Calculated properties

outward diffusion of O at the Al-terminated NiAl(100) surface, the most weakly bound atom of an adsorbed layer of 10.6 O atoms/nm² (7 per cell), with the others left on the surface, from its most stable site 2.15 to 4.3 Å deep to that up to 2.15 Å deep | r²SCAN+rVV10 on rescaled rev-vdW-DF2 geometries (remark: not checked against measurements; the layer reconstructs the surface, and other reconstructions may be lower; a whole plane shifted sideways, so it may depend on the slab's size; metastable, as a structure with another adatom moved lies lower; the saddle leads to a state with a displaced host atom; not the effective barrier, as the route passes a lower minimum that would trap the atom) | energy of the saddle point relative to the starting site, without zero-point energy: 0.03 eV
the reaction Co(acac)3* + H* → Co(acac)2* + Hacac* on Co/Si-terminated CoSi(100) precovered with 10.2 H per nm², 1.56 nm² cell, Hacac: acetylacetone (enol), acac: acetylacetonate | harmonic transition-state theory on optB88-vdW//rev-vdW-DF2 (remark: the same calculation in rev-vdW-DF2 missed its lab check on clean surfaces' barriers; the barrier may be too low, as DFT didn't follow the whole path; DFT didn't follow the whole path; may be too fast, as any rise to the separated fragments isn't counted) | log10 of the forward rate constant in s⁻¹ at 200 °C, per site at unit coverages: -0.8 | log10 of the forward rate constant in s⁻¹ at 300 °C, per site at unit coverages: 1.2 | log10 of the forward rate constant in s⁻¹ at 400 °C, per site at unit coverages: 2.5
V_O at the 180° (100) domain wall in orthorhombic Pca2_1 HfO2, tetragonal mode in phase across the wall, in-register polar layers, +1 charge state, defect position (0.25, 0.75, 0.25) in nonpolar parent cell units, O site of coordination number 3, one defect every 51 Å² of wall | PBEsol on r²SCAN+rVV10 geometries (remark: not checked against measurements; uncorrected for its images' field, which can attract the wall) | magnitude of ΔE between the domains on either side of the wall: 0.004 eV
4H-SiC [P63mc], Sc on Si's site next to interstitial F, 4H polytype, charge 0, on the C site with 4 Si at 1.89 Å and the Si site with 4 C at 1.88 to 1.89 Å, atom: Sc with 1 F at 1.87 Å, 4 C at 2.08 to 2.20 Å and 3 Si at 2.58 to 2.59 Å, part of the defect | HSE06 ΔSCF on r²SCAN geometries (remark: such values missed their lab check, which had only other elements) | ΔEB(Sc 2p) relative to Sc_Si (q = -1): 0.07 eV